First-principles data

Within GGA-PBEsol, PbSnSSe (Cm) is found to have a hole eff. mass (directional harmonic avg.) of 0.189 m₀, an isotropic shear modulus μ (Hill approximation) of 18.53 GPa, an E_Hill of 47.26 GPa, a Poisson's ratio (Hill) of 0.275 and a longitudinal wave velocity of the polycrystalline aggregate of 2.903 km s⁻¹.
Within r2SCAN meta-GGA, K4ICl3 (Pm-3m) is found to have a hole eff. mass (directional harmonic avg.) of 1.371 m₀, an isotropic shear modulus μ (Hill approximation) of 8.84 GPa, an E_Hill of 22.43 GPa, a mixing energy relative to KCl and KI in the Fm-3m structure of 48.99 meV/atom, a Poisson's ratio (Hill) of 0.269 and a longitudinal wave velocity of the polycrystalline aggregate of 3.490 km s⁻¹.
Mg2GeSe4 (I-42m) was studied in GGA-PBEsol (remark: doubtful), where its hole eff. mass (directional harmonic avg.) equals 1.215 m₀.
Ta3VO10 (P1) was studied in vdW-DF, where its hole eff. mass (directional harmonic avg.) equals 4.000 m₀.
Within rVV10, SrPb2Br6 (C2/m) is found to have a hole eff. mass (directional harmonic avg.) of 1.967 m₀.
An atomically thin sheet of Hf2ZrSnS8 (C2/m) (layer count 1) was studied in BEEF-vdW, where its hole eff. mass (directional harmonic avg.) equals 0.380 m₀.
Within r2SCAN meta-GGA, MgHg2S3 (Cmc21) is found to have a hole eff. mass (directional harmonic avg.) of 0.395 m₀, an isotropic shear modulus μ (Hill approximation) of 16.65 GPa, an E_Hill of 45.63 GPa, a Poisson's ratio (Hill) of 0.370, a longitudinal wave velocity of the polycrystalline aggregate of 3.733 km s⁻¹ and a v_t (polycrystal) of 1.693 km s⁻¹.
ZrSe2 (R-3m) was studied in rVV10 (remark: doubtful: the gap is so narrow that the bands may be inverted), where its hole eff. mass (directional harmonic avg.) equals 0.254 m₀.